* Be2Sn3Se3S3Br4 (space group P2/m): DD-r2SCANH with spin-orbit coupling E_g^dir − E_g (DD-r2SCANH) 0.18 eV